formula	method	remark	result
magnesium-doped GaAs containing 50 mol% GaSb, with a dopant concentration of 10^18.43 cm⁻³, grown at 500 °C and anion share 0.06	VASP (PBEsol)	-	log10 of the holes per cm³ 18.61; log10 of the solubility per cm³ 18.95; supersaturation -0.106 eV
ZnTe, doped with 10^18 cm⁻³ P, grown at 900 °C with anion share 0.4	our DFT code (r2SCAN)	-	log10 of the holes per cm³ 18.22; supersaturation -0.937 eV
germanium doped with 10^20.4 gallium atoms/cm³ and 10^20 tin atoms/cm³ at a growth temperature of 900 °C	our DFT code (r2SCAN)	-	log10 of the holes per cm³ 20.40; acceptor level 0.00847 eV
GaAs (dopant: Zn, doping density: 10^19.55/cm³, growth: 875 °C at anion share 0.45)	HSE (33% exact exchange) defect energies in mass action	-	log10 of the holes per cm³ 19.55; log10 of the compensating charge per cm³ 15.85; supersaturation -0.227 eV
hexagonal 4H-SiC with Al at a doping level of 10^18 cm⁻³ (growth conditions: 1900 °C, anion share 0.8)	VASP (PBEsol with hybrid band edges)	-	log10 of the holes per cm³ 15.88; log10 of the compensating charge per cm³ 14.26; log10 of the solubility per cm³ 19.93; supersaturation -1.39 eV
beryllium-doped AlAs containing 40 mol% GaAs, with a dopant concentration of 10^18.43 cm⁻³, grown at 500 °C and anion share 0.3	VASP (PBEsol)	-	log10 of the holes per cm³ 18.27; supersaturation -0.173 eV
GaSe (dopant: Cd, doping density: 10^17.45/cm³, growth: 750 °C at anion share 1)	HSE06 defect energies in mass action	-	log10 of the holes per cm³ 16.06; log10 of the compensating charge per cm³ 14.64
WS2 (dopant: Nb, doping density: 10^19.5/cm³, growth: 700 °C at anion share 0.7)	VASP (PBEsol with hybrid band edges)	-	log10 of the holes per cm³ 18.28; supersaturation -0.344 eV
Ge:Ga ([Ga] = 10^20.07 cm⁻³) grown at 800 °C	VASP (PBEsol)	-	log10 of the holes per cm³ 20.07
WSe2 (dopant: Ta, doping density: 10^19.3/cm³, growth: 1100 °C at anion share 0.75)	our DFT code (r2SCAN)	-	log10 of the holes per cm³ 18.86; supersaturation -0.959 eV
GaP (dopant: Be, doping density: 10^18.5/cm³, growth: 800 °C at anion share 1)	our DFT code (r2SCAN)	-	log10 of the holes per cm³ 18.41; acceptor level 0.0392 eV; log10 of the compensating charge per cm³ 16.17; supersaturation -0.0957 eV
SnS (dopant: Na, doping density: 10^19.11/cm³, growth: 390 °C at anion share 1)	HSE (33% exact exchange) defect energies in mass action	-	log10 of the holes per cm³ 19.12; supersaturation -0.0825 eV
SnS, doped with 10^19.2 cm⁻³ Tl, grown at 450 °C with anion share 0.5	our DFT code (r2SCAN)	-	log10 of the holes per cm³ 19.63; log10 of the compensating charge per cm³ 14.27
InAs with 47% GaAs, doped with 10^16.1 cm⁻³ Zn, grown at 900 °C with anion share 0.2 and 10^−1 bar of hydrogen, annealed at 400 °C	our DFT code (r2SCAN)	-	log10 of the holes per cm³ 16.29; acceptor level 0.0188 eV; log10 of the solubility per cm³ 20.29; supersaturation -1.33 eV
GaP, doped with 10^16.72 cm⁻³ Zn, grown at 850 °C with anion share 0.48	VASP (PBEsol with hybrid band edges)	-	log10 of the holes per cm³ 16.70; log10 of the solubility per cm³ 19.75; supersaturation -1.15 eV
beryllium-doped GaAs containing 20 mol% GaP, with a dopant concentration of 10^19.05 cm⁻³, grown at 1000 °C and anion share 0.53	our DFT code (r2SCAN)	-	log10 of the holes per cm³ 19.05; log10 of the solubility per cm³ 21.05; supersaturation -0.922 eV
SnSe (dopant: Na, doping density: 10^20.4/cm³, growth: 700 °C at anion share 1)	our DFT code (r2SCAN)	-	log10 of the holes per cm³ 20.53; log10 of the compensating charge per cm³ 16.68; log10 of the solubility per cm³ 20.67; supersaturation -0.115 eV
SnO (dopant: Na, doping density: 10^19.7/cm³, growth: 200 °C at anion share 1)	VASP (PBEsol with hybrid band edges)	-	log10 of the holes per cm³ 19.61; log10 of the compensating charge per cm³ 13.71
Si:Al ([Al] = 10^19 cm⁻³) grown at 1000 °C	our DFT code (r2SCAN)	-	log10 of the holes per cm³ 19.00; acceptor level 0.0334 eV; supersaturation -0.171 eV
C-doped GaAs (10^15.5 cm⁻³) grown at 550 °C with an anion share of 0.6	VASP (PBEsol)	-	log10 of the holes per cm³ 16.42; supersaturation 0.891 eV
InSe (dopant: Mg, doping density: 10^17.45/cm³, growth: 650 °C at anion share 1)	our DFT code (r2SCAN)	-	log10 of the holes per cm³ 17.30; acceptor level 0.0612 eV; log10 of the solubility per cm³ 15.28; supersaturation 0.408 eV
MoS2–WS2 alloy (10% WS2) doped with Nb to 10^18.5 cm⁻³, grown at 800 °C, anion share 1 and a hydrogen partial pressure of 10^−2 bar, with a post-growth anneal at 500 °C	our DFT code (r2SCAN)	hydrogen from H2 or its compound with the anion, whichever gives it the lower chemical potential	log10 of the holes per cm³ 18.02; acceptor level 0.0992 eV; supersaturation -0.889 eV
Ge, doped with 10^20.42 cm⁻³ Al, grown at 700 °C	VASP (PBEsol with hybrid band edges)	-	log10 of the holes per cm³ 20.42; log10 of the solubility per cm³ 20.23
GaAs, doped with 10^15.5 cm⁻³ Be, grown at 600 °C with anion share 0.5	VASP (PBEsol)	-	log10 of the holes per cm³ 16.42; acceptor level 0.0202 eV; log10 of the solubility per cm³ 20.48; supersaturation -1.31 eV
GaAs–GaP alloy (50% GaP) doped with Be to 10^19.3 cm⁻³, grown at 1000 °C, anion share 0.6 and a hydrogen partial pressure of 10^−1 bar, with a post-growth anneal at 550 °C	VASP (PBEsol)	-	log10 of the holes per cm³ 19.30; log10 of the solubility per cm³ 20.68; supersaturation -0.698 eV
GaAs doped to 10^17.35 cm⁻³ with magnesium, grown at 720 °C in 10^−1 bar of hydrogen with the anion chemical potential a fraction 0.9 of the way from the anion-poor to the anion-rich limit, and subsequently annealed at 550 °C	VASP (PBEsol with hybrid band edges)	-	log10 of the holes per cm³ 17.30; log10 of the compensating charge per cm³ 15.97; supersaturation -0.493 eV
lithium-doped ZnTe containing 30 mol% MgTe, with a dopant concentration of 10^17.3 cm⁻³, grown at 1000 °C and anion share 0.8	our DFT code (r2SCAN)	-	log10 of the holes per cm³ 18.44; acceptor level 0.0935 eV; log10 of the solubility per cm³ 20.77; supersaturation -1.11 eV
AlSb doped to 10^17.6 cm⁻³ with magnesium, grown at 680 °C in 10^−1 bar of hydrogen with the anion chemical potential a fraction 0.3 of the way from the anion-poor to the anion-rich limit, and subsequently annealed at 450 °C	our DFT code (r2SCAN)	-	log10 of the holes per cm³ 17.53; supersaturation -0.651 eV
AlSb–GaSb alloy (10% GaSb) doped with Zn to 10^18 cm⁻³, grown at 520 °C, anion share 0.5 and a hydrogen partial pressure of 10^−3 bar, with a post-growth anneal at 350 °C	our DFT code (r2SCAN)	-	log10 of the holes per cm³ 17.89; acceptor level 0.0311 eV; supersaturation -0.708 eV
AlAs, doped with 10^19.12 cm⁻³ Be and 10^19.1 cm⁻³ Te, grown at 900 °C with anion share 0.34	VASP (PBEsol)	-	log10 of the holes per cm³ 17.58; log10 of the solubility per cm³ 19.72; supersaturation -0.315 eV
Zn/Sn co-doped GaSe (Zn: 10^17.6 cm⁻³, Sn: 10^18.7 cm⁻³, growth temperature: 350 °C, anion share: 0.75)	our DFT code (r2SCAN)	an upper limit	log10 of the holes per cm³ 0.0000
niobium-doped WSe2 containing 30 mol% WS2, with a dopant concentration of 10^20.7 cm⁻³, grown at 950 °C and anion share 0.7	our DFT code (r2SCAN)	-	log10 of the holes per cm³ 20.70; acceptor level 0.0905 eV; supersaturation -0.141 eV